AgCd2GaO4 (I-42m) was studied in r2SCAN + spin-orbit coupling (remark: The undoped crystal's own electrons and holes change the coefficient by 10 μV/K or more up to 10²⁰ per cm³ at 300 K, up to 10²¹ at 600 K and up to 10²¹ at 900 K, and the second set's often at heavier doping and lower temperature too. Those values, of which some even have their sign reversed, hang on the overlap, and on giving electrons and holes the same relaxation time. r2SCAN can close a real gap. HSE06 gives these bands a gap of 1.07 eV), where its S_undoped(300 K) equals -50 μV/K, its S_undoped(600 K) equals -57 μV/K and its S_undoped(900 K) equals -65 μV/K.